Simulation summary

a-InGaO (In:Ga = 1:5), Ga atom (bonded to 5 O; 3.17 Å from the defect) at an O vacancy holding one H (charge -1; as H on metal; the missing O was bonded to 1 In and 2 Ga; nearest metals Ga at 1.6 Å, In at 1.7 Å, Ga at 2.2 Å, Ga at 3.3 Å and In at 3.4 Å) by r²SCAN (remark: not checked against measurements; a learned potential made the glass; metals trap two of the electrons, and in HSE06 such forms are almost never as stable as charge +1; includes a lasting rearrangement of the glass; without the cell's charged background, about 0.2 eV higher per unit of positive charge; with the core hole its sign may differ) => initial-state Ga 1s binding-energy shift (relative to its element's mean in the defect-free film) -0.23 eV, initial-state Ga 1s binding-energy shift (relative to the same atom without the defect) 0.01 eV
amorphous Ga-Zn oxide (Ga:Zn = 5:1), Ga atom (bonded to 4 O; 3.62 Å from the defect) at an O vacancy (charge +2; the missing O was bonded to 2 Ga and 1 Zn; nearest metals Ga at 1.8 Å, Zn at 2.4 Å, Ga at 2.5 Å, Ga at 3.2 Å and Ga at 3.5 Å) by r²SCAN (remark: not checked against measurements; a learned potential made the glass; without the cell's charged background, about 0.2 eV higher per unit of positive charge; with the core hole its sign may differ) => initial-state Ga 1s binding-energy shift (relative to its element's mean in the defect-free film) 0.47 eV, initial-state Ga 1s binding-energy shift (relative to the same atom without the defect) 0.24 eV
amorphous Ga-Zn oxide (Ga:Zn = 2:1), Ga atom (bonded to 5 O; to 4 O without the defect; 3.23 Å from the defect) at an O vacancy holding one H (charge -1; as H on metal; the missing O was bonded to 2 Ga and 1 Zn; nearest metals Zn at 1.8 Å, Ga at 1.8 Å, Ga at 2.4 Å, Ga at 3.0 Å and Ga at 3.2 Å) by r²SCAN (remark: not checked against measurements; a learned potential made the glass; it may ionize in a larger cell; metals trap two of the electrons; without the cell's charged background, about 0.2 eV higher per unit of positive charge; with the core hole its sign may differ) => initial-state Ga 1s binding-energy shift (relative to its element's mean in the defect-free film) -0.61 eV, initial-state Ga 1s binding-energy shift (relative to the same atom without the defect) -0.51 eV
a-Ga2O3, Ga atom (bonded to 5 O; 3.75 Å from the defect) at an O vacancy holding one H (charge -1; as H on metal; the missing O was bonded to 3 Ga; nearest metals Ga at 2.0 Å, Ga at 2.0 Å, Ga at 2.6 Å, Ga at 2.7 Å and Ga at 3.0 Å) by r²SCAN (remark: not checked against measurements; a learned potential made the glass; metals trap two of the electrons; without the cell's charged background, about 0.2 eV higher per unit of positive charge; with the core hole its sign may differ) => initial-state Ga 1s binding-energy shift (relative to its element's mean in the defect-free film) 0.07 eV, initial-state Ga 1s binding-energy shift (relative to the same atom without the defect) 0.03 eV